DFT results

r2SCAN gives tetragonal AlPt₃Sr₂Si₄ (P-4m2) a NN Pt–Si separation of 2.44 angstrom, a NN Al–Si separation of 2.57 angstrom and a NN Sr–Si separation of 3.21 angstrom.
r2SCAN predicts that PaTi6Sn4 (R-3m) has a nearest-neighbour Ti–Ti distance of 2.79 angstrom, a NN Ti–Sn separation of 2.86 angstrom and a NN Pa–Sn separation of 3.01 angstrom.
r2SCAN gives Y2Pd3AgSn4 (P-4m2) an absorptive part of the interband relative permittivity at 0.5 eV of 33, an absorptive part of the interband relative permittivity at 0.75 eV of 33, an absorptive part of the interband relative permittivity at 1 eV of 25, an absorptive part of the interband relative permittivity at 1.25 eV of 19, an absorptive part of the interband relative permittivity at 1.5 eV of 17 and an absorptive part of the interband relative permittivity at 2 eV of 12.
r²SCAN+rVV10 predicts that tetragonal Bi₂AgCa (P4/mmm) has an absorptive part of the interband relative permittivity at 0.5 eV of 22, an absorptive part of the interband relative permittivity at 0.75 eV of 26, an absorptive part of the interband relative permittivity at 1 eV of 17, an absorptive part of the interband relative permittivity at 1.25 eV of 9.4, an absorptive part of the interband relative permittivity at 1.5 eV of 7.6 and an absorptive part of the interband relative permittivity at 2 eV of 9.0.
r2SCAN gives tetragonal Pd₉Ta₂Mg (P4/mmm) a Fermi-level density of states of 0.20 per eV per atom.
r2SCAN predicts that tetragonal CuRhNiNb (I-4m2) has a free-carrier plasma energy without interband screening of 4.68 eV, a minimum Drude plasma frequency over polarization directions of 4.27 eV, a lowest-energy plasmon of 12.91 eV, a total solar absorptance of an opaque surface of 42 %, a fraction of daylight transmitted by a 10-nm-thick film of 14 % and a hyperbolic spectral bandwidth Δ(ħω) of 0.00 eV.
r2SCAN gives rhombohedral NiScGe₂ (R-3m) a calculated bandgap of 0.00 eV.
r²SCAN+U+rVV10 predicts that orthorhombic VNa₂Br₄ (Cmmm) has a magnitude of the V quadrupole coupling constant of 0.690 MHz and a highest zero-field quadrupole resonance frequency of the V nuclei of 0.133 MHz.